1. fourth transition state in the aqueous cleavage of the Ti-N bond of TiF3-NHTi(OH)3 (a cluster model of the oxidised surface of a nitride of Ti) by HO2⁻ (keeping its O-O bond), 3 further explicit waters, etchant at 1 mol/L, a path on which the metal first binds the new group; at this point: Ti-N breaks: B3LYP-D4/C-PCM Ti-N distance (bond to the leaving group) 3.152 Å, magnitude of the imaginary frequency 55 cm-1
2. indium zinc oxide (amorphous, 1 In per 2 Zn), O atom (bonded to 1 In and 3 Zn; 2.58 Å from the defect) at interstitial H (charge -1; as H on metal; nearest metals Zn at 1.7 Å, Zn at 2.0 Å, In at 2.0 Å, In at 2.8 Å and Zn at 3.3 Å): r2SCAN (remark: not checked against measurements; a learned potential made the glass; it may ionize in a larger cell; usually not the lowest form at this charge; without the cell's charged background, about 0.2 eV higher per unit of positive charge; with the core hole its sign may differ) initial-state O 1s binding-energy shift (relative to its element's mean in the defect-free film) 0.06 eV, initial-state O 1s binding-energy shift (relative to the same atom without the defect) -0.41 eV
3. rutile stannic oxide in P4<sub>2</sub>/mnm, tetragonal, substitutional mercury impurity at the tin site, charge 0, spin 1, about D2h symmetry, nucleus: Sn with 6 O at 2.06 to 2.07 Å, 5.73 Å from the atom with the most spin, mean of 8 alike: r2SCAN on HSE06 geometries net spin on the atom (in its Voronoi cell) 0.000 electrons
4. H abstraction from H<sub>2</sub>O* forming OH* and H* on Mo(110) functionalized with 2.3 acac per nm², 1.75 nm² cell, acac: acetylacetonate: optB88-vdW//rev-vdW-DF2 (remark: not checked against measurements; the layer rearranges into a lower form than its reference; the layer has a lower arrangement that the search missed) reaction energy (each species adsorbed separately) -0.96 eV
5. amorphous InGaZnO4 of low density (5.24 g/cm³), O atom (neighbours Ga at 1.81 Å (which has 4 O), In at 2.06 Å (5 O), In at 2.11 Å (6 O); 2.13 Å from the defect) at an O vacancy (charge +2; the missing O was bonded to 1 In, 1 Ga and 1 Zn; nearest metals Ga at 2.4 Å, In at 2.5 Å, Zn at 2.6 Å, Ga at 2.8 Å and Zn at 3.3 Å), 1 eV broadening, energy scale calibrated to ZnO's measured peak: LAK with a full core hole on r2SCAN geometries (remark: such values missed their lab check; a learned potential made the glass) onset of the O K-edge absorption (where the cross-section reaches 0.25 Mb) 531.95 eV, centroid of the O K-edge absorption (over 528 to 548 eV) 538.59 eV, peak energy of the O K-edge absorption (1st of 3 peaks) 534.1 eV, peak energy of the O K-edge absorption (2nd of 3 peaks) 536.5 eV, peak energy of the O K-edge absorption (3rd of 3 peaks) 540.0 eV
6. CCC on O-precovered Ru(10-15) (14.8 O/nm²), simulation cell of 1.35 nm² in the surface plane: r2SCAN+rVV10//rev-vdW-DF2 (remark: the same calculation in rev-vdW-DF2 missed its lab check on clean surfaces; the surface itself rearranges; the layer rearranges into a higher form than its reference, and a lower one may exist; the search may have missed a lower arrangement of the layer) change in adsorption energy from the clean surface (positive if weaker) 3.83 eV
7. bare (-111) surface of monoclinic HfO<sub>2</sub>, C atom (bonded to 2 C and 2 Co) of intact adsorbed dicobalt hexacarbonyl tert-butylacetylene, at a coverage of 0.76/nm²: r2SCAN ΔSCF on r2SCAN+rVV10 geometries (remark: its lab check passed, but had no case like this; at best metastable, as a reacted form is lower; less sure, as electrons probably drifted into a level that the hole pulls down) core-level C 1s binding energy (from the vacuum level of the adsorbate-free surface, calibrated to one measured line) 289.16 eV
8. H interstitial in amorphous In-Hf-O (In:Hf = 5:1), 155-atom supercell, sample 2: HSE06 (remark: a learned potential made the glass; not checked against measurements; the RPA puts such levels lower in energy) transition level below conduction band (+1/-1, between each charge's most stable site, counting only the hydride at -1) -0.96 eV, transition level below conduction band (+1/-1, between each charge's most stable site) -0.76 eV
9. interstitial H in amorphous In-Si oxide (In:Si = 14:1): DD-PBE0 (remark: a learned potential made the glass; not checked against measurements; some of its traps are shallow in r2SCAN, and may ionise in a larger cell) standard deviation over sites of the energy as a hydroxyl beside two trapped electrons less that as a hydride (charge -1) 0.34 eV
10. third intermediate (INT3) in the aqueous hydrolysis of the Si-O bond of SiF<sub>3</sub>-OSiH<sub>3</sub>, a cluster model of SiO<sub>2</sub>, 2 further explicit waters, in pure water, associative path; at this point: adduct: B3LYP-D4/C-PCM Si-O distance (bond to the leaving group) 1.854 Å
11. α-gallium(III) nitride, beryllium-manganese pair (Be<sub>Ga</sub>–Mn<sub>Ga</sub>), defect charge +1, total spin 1, approximate point group Cs: PBEsol on HSE06 geometries net spin on all the Be atoms 0.01 electrons, net spin on all the Ga atoms 0.12 electrons, net spin on all the Mn atoms 1.76 electrons, net spin on all the N atoms 0.11 electrons
12. indium gallium oxide (amorphous, 1 In per 5 Ga), O atom (neighbours Ga at 1.85 Å (which has 5 O), Ga at 1.87 Å (5 O), Ga at 1.88 Å (3 O); 5.05 Å from the defect) at an O vacancy holding one H (charge 0; as H on metal; the missing O was bonded to 3 Ga; nearest metals Ga at 2.1 Å, Ga at 2.3 Å, Ga at 2.5 Å, Ga at 3.2 Å and In at 3.4 Å): HSE06 on r2SCAN geometries (remark: a learned potential made the glass; this form is never the stable one in HSE06) net s spin on the atom (in its PAW sphere) 0.004 electrons, net p spin on the atom (in its PAW sphere) 0.051 electrons
13. low quartz (silicon dioxide), gallium-sulfur pair (Ga<sub>Si</sub>–S<sub>O</sub>), charge 0, spin 1/2, about C1 symmetry, nucleus: O with 2 Si at 1.62 Å, 3.35 Å from the atom with the most spin: r2SCAN on HSE06 geometries quadrupole coupling eQVzz/h of ¹⁷O -5.08 MHz, net spin on the atom (in its Voronoi cell) 0.013 electrons
14. 4H-carborundum in P6<sub>3</sub>mc, hexagonal, arsenic-hydrogen pair (As<sub>Si</sub>–H<sub>i</sub>), cubic-like Si lattice site (k), N↑ − N↓ = 1 at charge +1 and 0 at charge 0 (moments in μB), local-minimum but not lowest-energy structure at charge +1: HISS (remark: one charge is never the lowest (negative U); such values missed their lab check) relaxation energy (charge +1, from the geometry of charge 0) 0.62 eV, Huang Rhys factor (charge +1, from the geometry of charge 0) 9.1, effective phonon energy (charge +1, along the +1/0 configuration coordinate) 64 meV, relaxation energy (charge 0, from the geometry of charge +1) 0.71 eV, Huang Rhys factor (charge 0, from the geometry of charge +1) 9.6, effective phonon energy (charge 0, along the +1/0 configuration coordinate) 70 meV
15. GaMe3 adsorbed on hydroxylated α-Al2O3(1-102), with 4.1 terminal OH and 4.1 bridging OH per nm², not dissociated, surface concentration 0.82E14 cm-2: r2SCAN+rVV10 deformation energy of the surface 0.66 eV, deformation energy of the adsorbate 0.44 eV, interaction energy of the deformed adsorbate and surface -2.42 eV, nonlocal dispersion term of the adsorption energy -0.40 eV
16. the reaction AlH(N(CH3)2)2* → Al(N(CH3)2)2* + H* on Al-terminated D023-ZrAl3(110): optB88-vdW//rev-vdW-DF2 (remark: the same calculation in rev-vdW-DF2 missed its lab check) activation barrier from the adsorbed reactant 0.40 eV, energy of the transition state relative to the gas-phase reactant -2.62 eV
17. reaction Al(CH3)2Cl* → Al(CH3)Cl* + CH3* on Al-terminated RuAl(100) precovered with 2.5 Me-amd per nm², 1.61 nm² cell, Me-amd: N,N'-dimethylacetamidinate: optB88-vdW//rev-vdW-DF2 (remark: the same calculation in rev-vdW-DF2 missed its lab check on clean surfaces' barriers; the layer rearranges into a higher form than its reference, and a lower one may exist) activation barrier from the adsorbed reactant 0.83 eV
18. β-Ga2O3 in C2/m, Ca on Ga's site, charge +1, spin 1, on the Ga site with 6 O at a mean 2.00 Å, about C1 symmetry, nucleus: Ga with 4 O at 1.81 to 1.88 Å, 4.99 Å from the atom with the most spin: PBEsol on HSE06 geometries quadrupole coupling eQVzz/h of ⁶⁹Ga 30.0 MHz, net spin on the atom (in its Voronoi cell) -0.002 electrons
19. Si-N bond scission by aqueous H<sub>3</sub>PO<sub>4</sub> in Si(OH)<sub>3</sub>-NHSiH<sub>3</sub> (a model cluster for Si3N4), extra explicit waters: 4, etchant: 1 M, mechanism: associative: ωB97M-V/SMD//B3LYP-D4 (remark: this method missed its lab check; the change with temperature is unreliable; ωB97M-V's Si-N barriers are far below those from measured etch rates) Gibbs energy barrier at 80 °C (largest rise from the reactants or any minimum reached first) 49.8 kJ/mol, log10 of the Eyring rate per bond in s⁻¹ (80 °C, 1 mol/L of etchant) 5.5, Gibbs energy barrier at 160 °C (largest rise from the reactants or any minimum reached first) 66.3 kJ/mol, log10 of the Eyring rate per bond in s⁻¹ (160 °C, 1 mol/L of etchant) 5.0
20. SiO2 on 4H-SiC(11-20), C atom (bonded to 1 C at 1.51 Å and 3 Si at 1.96 to 1.99 Å; 1.6 Å from the defect's centre; 5.5 Å into the 4H-SiC from the interface) at a Si vacancy (charge +2; 6.8 Å into the 4H-SiC from the interface) in a stack: r2SCAN ΔSCF on HSE06 geometries (remark: atoms' shifts narrowly missed their lab check; one small model of the interface; atoms move off their sites) core-level C 1s binding-energy shift (relative to the mean line inside the 4H-SiC without the defect) 1.79 eV
21. reaction of BCl<sub>2</sub>NH<sub>2</sub> with NH<sub>3</sub> to form BCl(NH<sub>2</sub>)<sub>2</sub> and HCl in the gas phase: PW6B95-D3(BJ)//ωB97X-D3(BJ) (remark: the same calculation in ωB97M-V missed its lab check on activation energies) activation enthalpy at 298 K (from separated reactants, singlet path) 36.2 kJ/mol
22. Mo2C in Pbcn, Na on Mo's site: r2SCAN Bader charge of Na 0.77 e, magnetic moment of Na 0 μB, relaxation volume 2.8 Å³, shortest Na-C distance 2.21 Å
23. B1 magnesia, nitrogen-vacancy pair (N<sub>O</sub>–V<sub>Mg</sub>), charge -1, spin 1, about C2v symmetry, nucleus: O with 6 Mg at 2.08 to 2.14 Å, 2.93 Å from the atom with the most spin, mean of 2 alike: DD-PBE0 on HSE06 geometries isotropic ¹⁷O hyperfine coupling a -4.68 MHz, axial ¹⁷O hyperfine coupling b (A∥ = a + 2b) -3.80 MHz, quadrupole coupling eQVzz/h of ¹⁷O -0.87 MHz, net spin on the atom (in its Voronoi cell) 0.040 electrons
24. amorphous In-Ga-Zn oxide (In:Ga:Zn = 5:1:6), O atom (bonded to 2 In and 1 Zn; to 2 In and 2 Zn without the defect; 2.23 Å from the defect) at an O vacancy holding two H (charge +2; as one H on metal and a hydroxyl; the missing O was bonded to 1 In and 2 Zn; nearest metals Zn at 1.9 Å, Zn at 2.0 Å, In at 2.2 Å, Zn at 2.7 Å and Zn at 3.1 Å): r2SCAN (remark: such values missed their lab check; a learned potential made the glass; the sign means little, as η is near 1) quadrupole coupling C_Q of ¹⁷O -4.18 MHz, field-gradient asymmetry η 1
25. a free-standing (010) film of 6 cation layers cut from polar orthorhombic (Pca21) ZrO2, polar axis c, 2×1 cell, bare, doped with 1 Si for Zr per 54 Å² cell, dopants in the middle layers: LDA on r2SCAN+rVV10 geometries (remark: not checked against measurements) solution energy (taking up α-cristobalite and giving off monoclinic ZrO2) 0.590 eV per Si, magnitude of the change on doping in the vacuum-level step 0.09 eV
26. ZB gallium(III) arsenide, chlorine interstitial defect, q = +1: PBEsol (partly with r2SCAN force constants) + T-matrix (remark: not checked against measurements; the defect's scattering is probably a little low; a charged defect's resonance can depend on the cell's size; from a small supercell, whose images affect the defect strongly; rough, as an atom is too loosely held to be harmonic) lowest resonant phonon-scattering frequency (sharp or broad, from the scattering phase shifts) 1.2 THz
27. AlSb (aluminium antimonide) in F-43m, cubic, recoiling Al atom, T = 0 K, 144 atoms, CN = 4 (Sb), initial velocity along [-1 0.15 0.55], 46° off the PKA→bonded neighbor vector, impact parameter b = 1.2 Å to Sb 5.0 Å ahead: r2SCAN molecular dynamics (remark: not checked against measurements) energy stored in the relaxed damage (after a recoil of 20.6 eV) 4.64 eV
28. N,F-codoped polar orthorhombic HfO<sub>2</sub> (Pca2_1) with N on 1.56% and F on 1.56% of the anion sites, mechanically free, Hf<sub>32</sub>O<sub>62</sub>NF cell, homogeneous polarization reversal along the pathway through the tetragonal polymorph: LDA (remark: the same calculation in r2SCAN+rVV10 missed its lab check; real films switch at far lower fields) intrinsic coercive field from the path's steepest slope (forward) 19.0 MV/cm, intrinsic coercive field from the path's steepest slope (backward) 17.8 MV/cm
29. reaction Si2Cl6* → 2 SiCl3* on Ni-terminated δ-Ni2Si(100) (axes b < a < c) precovered with 3.8 CO per nm², simulation cell of 1.05 nm² in the surface plane: rev-vdW-DF2 (remark: this method missed its lab check on clean surfaces' barriers; the layer rearranges into a higher form than its reference, and a lower one may exist; DFT didn't follow the whole path) activation barrier from the adsorbed reactant 1.22 eV, energy of the transition state relative to the gas-phase reactant 0.57 eV
30. diamond cubic Si in Fd-3m, Au on Si's site next to interstitial Cr, in its lowest form at each charge: DD-r2SCAN transition level above valence band (0/-1) 1.02 eV, pressure coefficient of the transition level's height above the valence band (0/-1) 2 meV/GPa, pressure coefficient of the transition level's depth below the conduction band (0/-1) -19 meV/GPa
31. the reaction Rh(C2H4)2(acac)* → Rh(C2H4)(acac)* + C2H4* on Rh(111) precovered with 5.7 NH per nm², 1.57 nm² cell, acac: acetylacetonate: r2SCAN+rVV10//rev-vdW-DF2 (remark: the same calculation in rev-vdW-DF2 missed its lab check on clean surfaces' barriers; the barrier may be far too high, as the path may not begin at the reactant's lowest pose; DFT didn't follow the whole path; the slab's lower magnetic state isn't used) activation barrier from the adsorbed reactant 0.88 eV
32. Al3 Ni2 in P-3m1, trigonal, substitutional sodium impurity at the nickel site: r2SCAN Bader charge of Na 0.68 e, magnetic moment of Na 0 μB, relaxation volume 14.1 Å³, shortest Na-Al distance 2.52 Å, shortest Na-Ni distance 2.80 Å